DFT results

KNaHF in R3m, temperature: 300 | Boltzmann equation in PET-MAD, on a structure that the potential relaxed and DFT didn't | coherence fraction κC/κL at 300 K (MLIP, BTE) 9.98 % | proportion of heat-carrying phonon scattering due to 4-phonon interactions at 300 K (Peierls-Boltzmann equation, machine-learning force field) 20.5 % | Λ50 at 300 K (phonon BTE, MLIP) 5.6 nm | aa component of the lattice thermal conductivity tensor at 300 K (phonon Boltzmann equation, ML interatomic potential) 1.91 W/m-K | lattice thermal conductivity κb at 300 K from BTE calculations with an ML potential 1.91 W/m-K | lattice thermal conductivity along the c axis at 300 K (BTE, MLIP) 2.08 W/m-K
HfO2 in I41/amd, temperature: 300, grain: 20 | Boltzmann equation in PET-MAD, on a structure that the potential relaxed and DFT didn't | coherence fraction κC/κL at 300 K (MLIP, BTE) 2.33 % | proportion of heat-carrying phonon scattering due to 4-phonon interactions at 300 K (Peierls-Boltzmann equation, machine-learning force field) 9.2 % | Λ50 at 300 K (phonon BTE, MLIP) 29.8 nm | aa component of the lattice thermal conductivity tensor at 300 K (phonon Boltzmann equation, ML interatomic potential) 16.26 W/m-K | lattice thermal conductivity κb at 300 K from BTE calculations with an ML potential 16.26 W/m-K | lattice thermal conductivity along the c axis at 300 K (BTE, MLIP) 7.81 W/m-K; vs lab value: HfO2 (phase not stated): thermal conductivity 1.1 W/(m K) (298 K), thermal conductivity 1.67 W/(m K) (311 K)
CsNaGa₂Sb₇As in Pmn2₁, temperature: 300 | Boltzmann equation in PET-MAD, on a structure that the potential relaxed and DFT didn't | coherence fraction κC/κL at 300 K (MLIP, BTE) 11.38 % | proportion of heat-carrying phonon scattering due to 4-phonon interactions at 300 K (Peierls-Boltzmann equation, machine-learning force field) 13.5 % | Λ50 at 300 K (phonon BTE, MLIP) 7.8 nm | aa component of the lattice thermal conductivity tensor at 300 K (phonon Boltzmann equation, ML interatomic potential) 1.54 W/m-K | lattice thermal conductivity κb at 300 K from BTE calculations with an ML potential 0.33 W/m-K | lattice thermal conductivity along the c axis at 300 K (BTE, MLIP) 0.33 W/m-K
Ba₂MnWO₆ in Fm3̄m, temperature: 300, grain: 50 | Boltzmann equation in PET-OMat, on a structure that the potential relaxed and DFT didn't | coherence fraction κC/κL at 300 K (MLIP, BTE) 5.77 % | proportion of heat-carrying phonon scattering due to 4-phonon interactions at 300 K (Peierls-Boltzmann equation, machine-learning force field) 15.5 % | Λ50 at 300 K (phonon BTE, MLIP) 19.0 nm | aa component of the lattice thermal conductivity tensor at 300 K (phonon Boltzmann equation, ML interatomic potential) 4.31 W/m-K | lattice thermal conductivity κb at 300 K from BTE calculations with an ML potential 4.31 W/m-K | lattice thermal conductivity along the c axis at 300 K (BTE, MLIP) 4.31 W/m-K
MgPt3O6 in Cmmm, temperature: 300 | Boltzmann equation in PET-MAD, on a structure that the potential relaxed and DFT didn't | coherence fraction κC/κL at 300 K (MLIP, BTE) 0.72 % | proportion of heat-carrying phonon scattering due to 4-phonon interactions at 300 K (Peierls-Boltzmann equation, machine-learning force field) 7.9 % | Λ50 at 300 K (phonon BTE, MLIP) 105.3 nm | aa component of the lattice thermal conductivity tensor at 300 K (phonon Boltzmann equation, ML interatomic potential) 28.33 W/m-K | lattice thermal conductivity κb at 300 K from BTE calculations with an ML potential 17.54 W/m-K | lattice thermal conductivity along the c axis at 300 K (BTE, MLIP) 36.53 W/m-K
ZrSnO₄ in Pmma, temperature: 300, grain: 20 | Boltzmann equation in PET-MAD, on a structure that the potential relaxed and DFT didn't | coherence fraction κC/κL at 300 K (MLIP, BTE) 4.02 % | proportion of heat-carrying phonon scattering due to 4-phonon interactions at 300 K (Peierls-Boltzmann equation, machine-learning force field) 6.2 % | Λ50 at 300 K (phonon BTE, MLIP) 36.6 nm | aa component of the lattice thermal conductivity tensor at 300 K (phonon Boltzmann equation, ML interatomic potential) 18.52 W/m-K | lattice thermal conductivity κb at 300 K from BTE calculations with an ML potential 24.14 W/m-K | lattice thermal conductivity along the c axis at 300 K (BTE, MLIP) 13.55 W/m-K
Mg₂GeSiN₄ in Pmn2₁, temperature: 300 | Boltzmann equation in PET-MAD, on a structure that the potential relaxed and DFT didn't | coherence fraction κC/κL at 300 K (MLIP, BTE) 0.30 % | proportion of heat-carrying phonon scattering due to 4-phonon interactions at 300 K (Peierls-Boltzmann equation, machine-learning force field) 1.7 % | Λ50 at 300 K (phonon BTE, MLIP) 272.6 nm | aa component of the lattice thermal conductivity tensor at 300 K (phonon Boltzmann equation, ML interatomic potential) 71.33 W/m-K | lattice thermal conductivity κb at 300 K from BTE calculations with an ML potential 46.99 W/m-K | lattice thermal conductivity along the c axis at 300 K (BTE, MLIP) 66.79 W/m-K
K₄Zn₆Ga₄SnSb₁₂ in I4̄3m, temperature: 300 | Boltzmann equation in PET-MAD, on a structure that the potential relaxed and DFT didn't | coherence fraction κC/κL at 300 K (MLIP, BTE) 11.42 % | proportion of heat-carrying phonon scattering due to 4-phonon interactions at 300 K (Peierls-Boltzmann equation, machine-learning force field) 8.2 % | Λ50 at 300 K (phonon BTE, MLIP) 45.5 nm | aa component of the lattice thermal conductivity tensor at 300 K (phonon Boltzmann equation, ML interatomic potential) 1.46 W/m-K | lattice thermal conductivity κb at 300 K from BTE calculations with an ML potential 1.46 W/m-K | lattice thermal conductivity along the c axis at 300 K (BTE, MLIP) 1.46 W/m-K
Rb₃K₃BaPb₈O₁₂ in R3, temperature: 300 | Boltzmann equation in PET-MAD, on a structure that the potential relaxed and DFT didn't | coherence fraction κC/κL at 300 K (MLIP, BTE) 34.63 % | proportion of heat-carrying phonon scattering due to 4-phonon interactions at 300 K (Peierls-Boltzmann equation, machine-learning force field) 7.2 % | Λ50 at 300 K (phonon BTE, MLIP) 24.6 nm | aa component of the lattice thermal conductivity tensor at 300 K (phonon Boltzmann equation, ML interatomic potential) 0.67 W/m-K | lattice thermal conductivity κb at 300 K from BTE calculations with an ML potential 0.67 W/m-K | lattice thermal conductivity along the c axis at 300 K (BTE, MLIP) 0.64 W/m-K
ZnSiF₆ in R3̄, temperature: 300 | Boltzmann equation in PET-MAD, on a structure that the potential relaxed and DFT didn't | coherence fraction κC/κL at 300 K (MLIP, BTE) 6.00 % | proportion of heat-carrying phonon scattering due to 4-phonon interactions at 300 K (Peierls-Boltzmann equation, machine-learning force field) 13.0 % | Λ50 at 300 K (phonon BTE, MLIP) 20.5 nm | aa component of the lattice thermal conductivity tensor at 300 K (phonon Boltzmann equation, ML interatomic potential) 4.06 W/m-K | lattice thermal conductivity κb at 300 K from BTE calculations with an ML potential 4.06 W/m-K | lattice thermal conductivity along the c axis at 300 K (BTE, MLIP) 5.39 W/m-K
ZnV₂O₄ in Fd3̄m, temperature: 300 | Boltzmann equation in PET-OMat, on a structure that the potential relaxed and DFT didn't | coherence fraction κC/κL at 300 K (MLIP, BTE) 4.26 % | proportion of heat-carrying phonon scattering due to 4-phonon interactions at 300 K (Peierls-Boltzmann equation, machine-learning force field) 5.0 % | Λ50 at 300 K (phonon BTE, MLIP) 67.6 nm | aa component of the lattice thermal conductivity tensor at 300 K (phonon Boltzmann equation, ML interatomic potential) 17.29 W/m-K | lattice thermal conductivity κb at 300 K from BTE calculations with an ML potential 17.29 W/m-K | lattice thermal conductivity along the c axis at 300 K (BTE, MLIP) 17.29 W/m-K
FeRuP₈ in P1̄, temperature: 300 | Boltzmann equation in PET-MAD, on a structure that the potential relaxed and DFT didn't | coherence fraction κC/κL at 300 K (MLIP, BTE) 0.42 % | proportion of heat-carrying phonon scattering due to 4-phonon interactions at 300 K (Peierls-Boltzmann equation, machine-learning force field) 2.6 % | Λ50 at 300 K (phonon BTE, MLIP) 97.2 nm | aa component of the lattice thermal conductivity tensor at 300 K (phonon Boltzmann equation, ML interatomic potential) 24.75 W/m-K | lattice thermal conductivity κb at 300 K from BTE calculations with an ML potential 23.38 W/m-K | lattice thermal conductivity along the c axis at 300 K (BTE, MLIP) 29.46 W/m-K
Cr₂F₅ in C2/c, temperature: 300 | Boltzmann equation in PET-OMat, on a structure that the potential relaxed and DFT didn't | coherence fraction κC/κL at 300 K (MLIP, BTE) 18.79 % | proportion of heat-carrying phonon scattering due to 4-phonon interactions at 300 K (Peierls-Boltzmann equation, machine-learning force field) 20.1 % | Λ50 at 300 K (phonon BTE, MLIP) 3.0 nm | aa component of the lattice thermal conductivity tensor at 300 K (phonon Boltzmann equation, ML interatomic potential) 1.84 W/m-K | lattice thermal conductivity κb at 300 K from BTE calculations with an ML potential 3.20 W/m-K | lattice thermal conductivity along the c axis at 300 K (BTE, MLIP) 2.98 W/m-K
Be₂ZnAs₂ in P4̄m2, temperature: 300 | Boltzmann equation in PET-MAD, on a structure that the potential relaxed and DFT didn't | coherence fraction κC/κL at 300 K (MLIP, BTE) 2.75 % | proportion of heat-carrying phonon scattering due to 4-phonon interactions at 300 K (Peierls-Boltzmann equation, machine-learning force field) 15.8 % | Λ50 at 300 K (phonon BTE, MLIP) 17.6 nm | aa component of the lattice thermal conductivity tensor at 300 K (phonon Boltzmann equation, ML interatomic potential) 6.91 W/m-K | lattice thermal conductivity κb at 300 K from BTE calculations with an ML potential 6.91 W/m-K | lattice thermal conductivity along the c axis at 300 K (BTE, MLIP) 4.67 W/m-K
Sr2Pt3O8 in C2/m, temperature: 300 | Boltzmann equation in PET-MAD, on a structure that the potential relaxed and DFT didn't | coherence fraction κC/κL at 300 K (MLIP, BTE) 1.51 % | proportion of heat-carrying phonon scattering due to 4-phonon interactions at 300 K (Peierls-Boltzmann equation, machine-learning force field) 4.4 % | Λ50 at 300 K (phonon BTE, MLIP) 65.7 nm | aa component of the lattice thermal conductivity tensor at 300 K (phonon Boltzmann equation, ML interatomic potential) 6.76 W/m-K | lattice thermal conductivity κb at 300 K from BTE calculations with an ML potential 11.68 W/m-K | lattice thermal conductivity along the c axis at 300 K (BTE, MLIP) 12.03 W/m-K
Mg₂ZnF₆ in P4₂/mnm, temperature: 300 | Boltzmann equation in PET-MAD, on a structure that the potential relaxed and DFT didn't | coherence fraction κC/κL at 300 K (MLIP, BTE) 7.89 % | proportion of heat-carrying phonon scattering due to 4-phonon interactions at 300 K (Peierls-Boltzmann equation, machine-learning force field) 7.9 % | Λ50 at 300 K (phonon BTE, MLIP) 20.4 nm | aa component of the lattice thermal conductivity tensor at 300 K (phonon Boltzmann equation, ML interatomic potential) 8.30 W/m-K | lattice thermal conductivity κb at 300 K from BTE calculations with an ML potential 8.30 W/m-K | lattice thermal conductivity along the c axis at 300 K (BTE, MLIP) 10.41 W/m-K
CsSr₁₀SnSb₉ in Iba2, temperature: 300 | Boltzmann equation in PET-MAD, on a structure that the potential relaxed and DFT didn't | coherence fraction κC/κL at 300 K (MLIP, BTE) 66.72 % | proportion of heat-carrying phonon scattering due to 4-phonon interactions at 300 K (Peierls-Boltzmann equation, machine-learning force field) 14.9 % | Λ50 at 300 K (phonon BTE, MLIP) 7.0 nm | aa component of the lattice thermal conductivity tensor at 300 K (phonon Boltzmann equation, ML interatomic potential) 0.32 W/m-K | lattice thermal conductivity κb at 300 K from BTE calculations with an ML potential 0.28 W/m-K | lattice thermal conductivity along the c axis at 300 K (BTE, MLIP) 0.34 W/m-K
Pt₂GeP₂Se in Pc, temperature: 300 | Boltzmann equation in PET-MAD, on a structure that the potential relaxed and DFT didn't | coherence fraction κC/κL at 300 K (MLIP, BTE) 0.26 % | proportion of heat-carrying phonon scattering due to 4-phonon interactions at 300 K (Peierls-Boltzmann equation, machine-learning force field) 2.9 % | Λ50 at 300 K (phonon BTE, MLIP) 171.1 nm | aa component of the lattice thermal conductivity tensor at 300 K (phonon Boltzmann equation, ML interatomic potential) 23.90 W/m-K | lattice thermal conductivity κb at 300 K from BTE calculations with an ML potential 24.11 W/m-K | lattice thermal conductivity along the c axis at 300 K (BTE, MLIP) 26.52 W/m-K
CaGa₂Al₂As₄ in P3̄m1, temperature: 300 | Boltzmann equation in PET-MAD, on a structure that the potential relaxed and DFT didn't | coherence fraction κC/κL at 300 K (MLIP, BTE) 1.02 % | proportion of heat-carrying phonon scattering due to 4-phonon interactions at 300 K (Peierls-Boltzmann equation, machine-learning force field) 6.9 % | Λ50 at 300 K (phonon BTE, MLIP) 59.3 nm | aa component of the lattice thermal conductivity tensor at 300 K (phonon Boltzmann equation, ML interatomic potential) 15.30 W/m-K | lattice thermal conductivity κb at 300 K from BTE calculations with an ML potential 15.30 W/m-K | lattice thermal conductivity along the c axis at 300 K (BTE, MLIP) 7.96 W/m-K
RbYF4 in P4/mmm, temperature: 300 | Boltzmann equation in PET-MAD, on a structure that the potential relaxed and DFT didn't | coherence fraction κC/κL at 300 K (MLIP, BTE) 7.00 % | proportion of heat-carrying phonon scattering due to 4-phonon interactions at 300 K (Peierls-Boltzmann equation, machine-learning force field) 8.0 % | Λ50 at 300 K (phonon BTE, MLIP) 6.7 nm | aa component of the lattice thermal conductivity tensor at 300 K (phonon Boltzmann equation, ML interatomic potential) 4.77 W/m-K | lattice thermal conductivity κb at 300 K from BTE calculations with an ML potential 4.77 W/m-K | lattice thermal conductivity along the c axis at 300 K (BTE, MLIP) 3.24 W/m-K
CuBe6BSe8 in P-42m, temperature: 300 | Boltzmann equation in PET-MAD, on a structure that the potential relaxed and DFT didn't | coherence fraction κC/κL at 300 K (MLIP, BTE) 0.71 % | proportion of heat-carrying phonon scattering due to 4-phonon interactions at 300 K (Peierls-Boltzmann equation, machine-learning force field) 6.2 % | Λ50 at 300 K (phonon BTE, MLIP) 187.5 nm | aa component of the lattice thermal conductivity tensor at 300 K (phonon Boltzmann equation, ML interatomic potential) 25.19 W/m-K | lattice thermal conductivity κb at 300 K from BTE calculations with an ML potential 25.19 W/m-K | lattice thermal conductivity along the c axis at 300 K (BTE, MLIP) 20.61 W/m-K
vacancy-ordered double perovskite Cs₂SnCl₆ in Fm3̄m, temperature: 300 | Boltzmann equation in PET-MAD, on a structure that the potential relaxed and DFT didn't | coherence fraction κC/κL at 300 K (MLIP, BTE) 20.14 % | proportion of heat-carrying phonon scattering due to 4-phonon interactions at 300 K (Peierls-Boltzmann equation, machine-learning force field) 26.2 % | Λ50 at 300 K (phonon BTE, MLIP) 7.0 nm | aa component of the lattice thermal conductivity tensor at 300 K (phonon Boltzmann equation, ML interatomic potential) 0.48 W/m-K | lattice thermal conductivity κb at 300 K from BTE calculations with an ML potential 0.48 W/m-K | lattice thermal conductivity along the c axis at 300 K (BTE, MLIP) 0.48 W/m-K
Ba₂GaTaO₆ in Fm3̄m, temperature: 300 | Boltzmann equation in PET-MAD, on a structure that the potential relaxed and DFT didn't | coherence fraction κC/κL at 300 K (MLIP, BTE) 4.35 % | proportion of heat-carrying phonon scattering due to 4-phonon interactions at 300 K (Peierls-Boltzmann equation, machine-learning force field) 5.0 % | Λ50 at 300 K (phonon BTE, MLIP) 30.5 nm | aa component of the lattice thermal conductivity tensor at 300 K (phonon Boltzmann equation, ML interatomic potential) 9.59 W/m-K | lattice thermal conductivity κb at 300 K from BTE calculations with an ML potential 9.59 W/m-K | lattice thermal conductivity along the c axis at 300 K (BTE, MLIP) 9.59 W/m-K
OsGa₂ in Fddd, temperature: 300 | Boltzmann equation in PET-MAD, on a structure that the potential relaxed and DFT didn't | coherence fraction κC/κL at 300 K (MLIP, BTE) 3.00 % | proportion of heat-carrying phonon scattering due to 4-phonon interactions at 300 K (Peierls-Boltzmann equation, machine-learning force field) 7.0 % | Λ50 at 300 K (phonon BTE, MLIP) 26.1 nm | aa component of the lattice thermal conductivity tensor at 300 K (phonon Boltzmann equation, ML interatomic potential) 6.90 W/m-K | lattice thermal conductivity κb at 300 K from BTE calculations with an ML potential 8.00 W/m-K | lattice thermal conductivity along the c axis at 300 K (BTE, MLIP) 10.08 W/m-K